When Co at the coincidence interface between Rh(111) and bcc Ta(110) (solute on the most compressed Rh site, 1 solute per 0.75 nm², 6:5 surface-cell match, 19.5° rotation, Ta strained -0.4% and -2.4%) is calculated with r²SCAN (remark: not checked against measurements; an idealized interface, with no sites tried inside the Ta), the segregation energy from a substitutional site in bulk Rh (negative if bound) is 0.04 eV.
We ran r2SCAN+rVV10 on hydroxylated monoclinic ZrO2(001), with 7.5 bridging OH per nm², after adsorbing 7.5 HCl per nm² (1.07 nm² cell) (remark: a rebuilt layer, which a real surface needn't reach; from a provisional projection) and found that its mean Cl-Zr ICOHP (added Cl bonded to 1 Zr) is -3.46 eV and its mean Cl-Zr bond order ICOBI (added Cl bonded to 1 Zr) is 0.57.
When SiH2Cl2(ads) → SiH2Cl(ads) + Cl(ads) on Si-terminated IrSi(011), axes b < a < c, at an Si precoverage of 7.6 nm⁻² (in-plane cell area 1.57 nm²) is calculated with RPBE//rev-vdW-DF2 (remark: the surface itself rearranges), the reverse activation barrier from the separately adsorbed products is 1.55 eV.
We ran HSE06 on a defect pair of Al substituting for Hf and Ta substituting for Hf in monoclinic hafnium oxide (ground-state configuration in each charge state) (remark: not checked against measurements) and found that its relaxation volume (charge -1, Fermi level at the valence band top) is -6.0 Å³ and its relaxation volume (charge -1, Fermi level at the conduction band bottom) is -6.1 Å³.
We ran HSE06 ΔSCF on r2SCAN+rVV10 geometries on an N atom (in a molecule with no bond to the surface; bonded to 2 N; accepting an H bond from O) of intact adsorbed benzotriazole on hydroxylated α-Al2O3(0001), with 15.3 bridging OH per nm² (coverage 0.73 per nm²) (remark: not checked against measurements) and found that its core-level N 1s binding-energy shift (relative to N bonded to 2 N in gaseous benzotriazole) is -1.26 eV.
We ran r2SCAN+rVV10 on the band of the rock of CH3 bonded to Si (mixed with the antisymmetric Si-C stretch of CH3 bonded to Si; the 2nd highest in wavenumber of 3 such; 2 modes per cell) at the reacting site after the step N-H* + SiMe3(NMe2) → N-SiMe3* + HNMe2 on β-Si3N4(10-10) (NH2: 4.5 nm⁻², NH: 4.5 nm⁻²) (in-plane cell area of 1.3 nm²) (remark: such values missed their lab check in r2SCAN+rVV10; the product may have lower forms) and found that its harmonic wavenumber (intensity-weighted mean) is 775 cm-1 and its harmonic wavenumber with D in place of H is 639 cm-1.
We ran PBEsol on the band of the bend of OH bonded to In and Si (one mode per cell) at the reacting site after the step In-O-H* + HfCl4 → In-O-HfCl3* + HCl (earlier: InMe3 binds at O-H and loses Me as CH4, then H2O replaces the grafted group's Me with OH, releasing CH4 (twice)) on α-cristobalite SiO2(101) with 4.9 single silanols per nm² (1.6 nm² cell) (remark: not checked against measurements; another conformer than in r2SCAN+rVV10; the product may have lower forms; rough, from few k-points) and found that its infrared intensity (per cell, summed over both in-plane directions) is 81 km/mol.
When the reaction Si-H + NH3 → Si-NH2 + H2 of one molecule with one Si-H bond in hydrogenated amorphous Si network (H12Si108) in which 10% of the atoms are H (at a 1.5 Å bond chosen as representative, where the Si under attack has one H neighbor at 1.50 Å and three Si at 2.33, 2.35 and 2.48 Å, and the leaving H is bound to 1 Si) is calculated with rev-vdW-DF2 on r2SCAN+rVV10 geometries (remark: barely checked against measurements; a learned potential made the glass; other bonds change too; probably about 0.2 eV too low, to judge by coupled cluster on molecules; the highest of 2 saddles; the molecule is no longer intact at the start), the activation barrier (from the molecule's lowest state beside the bond) is 0.50 eV.
We ran HSE06 on Li on Ga's site next to P on N's site in wurtzite GaN (space group P63mc) (charge +1, spin 1/2, about C1 symmetry, nucleus: Ga with 4 N at 1.93 to 1.99 Å, 3.01 Å from the atom with the most spin) (remark: this charge is never the stable one) and found that its quadrupole coupling eQVzz/h of ⁶⁹Ga is 16.9 MHz, its field-gradient asymmetry η is 0.49, its net spin on the atom (in its Voronoi cell) is 0.004 electrons, its net s spin on the atom (in its PAW sphere) is 0.001 electrons, its net p spin on the atom (in its PAW sphere) is 0.002 electrons and its net d spin on the atom (in its PAW sphere) is 0.001 electrons.
When the reaction In(CH3)2* → InCH3* + CH3* (decomposition of an adsorbed fragment; the group's CH3 moves to a surface Al atom that is three or more bonds from its site, and its In atom bonds to a surface N atom that is two bonds from its site) at two bonded surface atoms (Al-H and N-In(CH3)2) on otherwise pristine AlN(10-10) surface (in-plane supercell area of 1.23 nm²) is calculated with r2SCAN+rVV10 (remark: the saddle may be that of another motion), the change in the cell's outward dipole (at the transition state, from the surface before the step) is 0.14 e Å.
When an O atom (bonded to 1 In and 3 Zn; 2.87 Å from the defect) at an O vacancy with one H 2.6 Å away (charge +1; as H on metal; the missing O was bonded to 1 In and 3 Zn; the metals nearest to the vacant site are Zn at 2.4 Å, Zn at 2.6 Å, Zn at 2.7 Å, In at 2.9 Å and Zn at 3.1 Å) in amorphous indium zinc oxide with an atomic In:Zn ratio of 1:5 is calculated with LAK on r2SCAN geometries (remark: such values missed their lab check; a learned potential made the glass; includes a lasting rearrangement of the glass; the sign means little, as η is near 1), the quadrupole coupling C_Q of ¹⁷O is -1.88 MHz.
We ran PBEsol on the band of the bend of OH bonded to Ga (the lower in wavenumber of 2 such; one mode per cell) at the reacting site before the step O-ZrCl3* + H2O → O-ZrCl2(OH)* + HCl (earlier: ZrCl4 binds at O-H and loses Cl as HCl) on amorphous InGaZnO4 with 6.9 OH per nm² (1.2 nm² cell) (remark: not checked against measurements; one small patch, and a learned potential made the glass; other bonds also changed, which the equation doesn't show) and found that its infrared intensity (per cell, field normal to the surface) is 12 km/mol.
When the reaction N-H* + MgCp2 → N-Mg(C5H5)* + CpH (first ligand exchange) on TiN(111), with a full layer of NH in the places of the next N (0.93 nm² cell) is calculated with r2SCAN+rVV10 (remark: this method missed its lab check on barriers), the activation barrier (from an intermediate) is 0.68 eV, the transition-state energy (relative to the separated reactants) is 0.09 eV, the reverse barrier (from the adsorbed products) is 1.26 eV and the overall barrier (largest rise from any state to a later one, desorption included) is 0.68 eV.
When an O atom (bonded to 2 In and 1 Ga; 3.18 Å from the defect) at interstitial H (charge +1; as a hydroxyl; nearest metals Ga at 2.5 Å, In at 2.6 Å, In at 2.6 Å, In at 2.8 Å and Zn at 3.2 Å) in amorphous In-Ga-Zn oxide (In:Ga:Zn = 2:3:1) is calculated with LAK on r2SCAN geometries (remark: such values missed their lab check; a learned potential made the glass; includes a lasting rearrangement of the glass), the quadrupole coupling C_Q of ¹⁷O is 4.96 MHz.
When the reactant complex (RC) of the oxidative addition NiCl2(g) + HBr(g) → NiHBrCl2(g) (triplet state) is calculated with r2SCAN-D4//ωB97X-D3(BJ) (remark: not checked against measurements), the enthalpy at 298 K relative to the separated reactants is -38.3 kJ/mol.
When interstitial C in the subsurface of Si/Ti-terminated Ti5Si3(0001) (2.1 carbon atoms per nm², in the most stable of the sites lying 2.15 to 4.3 Å under the surface) is calculated with RPBE on rescaled rev-vdW-DF2 geometries (remark: the same calculation in rev-vdW-DF2 missed its lab check on pure metals), the absorption energy (C taken from gaseous CH4 minus 2 H2, negative if exothermic) is -0.57 eV and the energy relative to C on the surface is -1.82 eV.
We ran r²SCAN on Pt on Si's site next to interstitial C in diamond cubic Si (space group Fd-3m) (net spin 1 μB at charge +1 and 0 μB at charge 0, in a metastable form at charge 0) (remark: the same atoms are lower as another defect; this method missed its lab check) and found that its transition level above valence band (+1/0) is 0.20 eV and its transition level below conduction band (+1/0) is 0.57 eV.
When an Al vacancy near the interface of SiO2 on the polar faces of Al0.25Ga0.75N (3.9 Å into the Al0.25Ga0.75N from interface 2, the N face, (000-1), of Al0.25Ga0.75N against SiO2, at a site bonded to 4 N) is calculated with HISS (remark: one site in one model; not converged with the cell's size; an unsure charge correction; the same calculation in HSE06 missed its lab check), the effective correlation energy U (charge -2) is 0.48 eV.
When Al(Me-amd) adsorbed on Al-terminated NiAl(100) (Me-amd: N,N'-dimethylacetamidinate) is calculated with r2SCAN+rVV10//rev-vdW-DF2 (remark: the same calculation in rev-vdW-DF2 missed its lab check), the formation energy (against Al(s), CH4(g), NH3(g) and H2(g)) is 1.96 eV.
We ran ωB97X-D3(BJ) on the reactant complex (RC) of the oxidative addition Mo(C6H6)(CO)2(g) + SiH2Cl2(g) → MoH(SiHCl2)(C6H6)(CO)2(g) (multiplicity = 1) and found that its entropy at 298 K and 1 bar relative to the separated reactants is -167.1 J/(mol K), its Mo-Cl distance (additional bond between the two reactants) is 2.58 Å, its Mo-Cl Mayer bond order (additional bond between the two reactants) is 0.37 and its total Hirshfeld charge on the first reactant's atoms is -0.08 e.
We ran RPBE//rev-vdW-DF2 on Al(CH3)2 adsorbed on Al-terminated RuAl(100) precovered with 2.5 acac per nm² (1.61 nm² cell, acac: acetylacetonate) (remark: the same calculation in rev-vdW-DF2 missed its lab check on clean surfaces; the clean surface's cell may differ in width) and found that its change in adsorption energy from the clean surface (positive if weaker) is 0.63 eV.
We ran ωB97X-D3(BJ) on the product complex of the gas-phase protolysis Ir(EtCp)(CO)2 + CH3OH → Ir(CH3O)(CO)2 + EtCpH (singlet; EtCpH: 1-ethylcyclopentadiene) and found that its Ir-C distance (bond that the reaction breaks) is 2.28 Å, its Ir-C Mayer bond order (bond that the reaction breaks) is 0.83, its H-O distance (bond that the reaction breaks) is 4.58 Å, its H-O Mayer bond order (bond that the reaction breaks) is 0.00, its Ir-O distance (bond that the reaction forms) is 1.97 Å and its Ir-O Mayer bond order (bond that the reaction forms) is 0.66.
When fluorine at the Σ17 (530) symmetric grain boundary with tilt axis [001] in body-centred cubic tungsten (substitutional (W replaced), solute loading 3.42 atoms per nm²) is calculated with r2SCAN + Landauer transport (remark: this method missed its lab check on pure metals' clean boundaries; the solute changed the boundary's structure; may not be converged), the specific resistance added to the clean boundary's is -0.11 fΩ m², the specific resistance is 1.44 fΩ m², the mean electron reflection probability is 54.7 % and the Landauer conductance per area is 0.3809 ×10¹⁵ S/m².
When an O atom (bonded to 1 Si at 1.62 Å and 1 Hf at 1.97 Å with an angle of 105°; 3.2 Å from the defect's centre; 0.4 Å into the amorphous SiO2 from the interface) at an O vacancy with 2 Al in place of 2 Hf beside it (charge -2; 1.3 Å into the monoclinic HfO2 from the interface) in a stack of (001)-oriented monoclinic HfO2 on amorphous SiO2 is calculated with HSE06 ΔSCF (remark: atoms' shifts narrowly missed their lab check; one small model of the interface; includes a wider rearrangement of the stack), the core-level O 1s binding-energy shift (relative to the same atom without the defect) is -1.86 eV.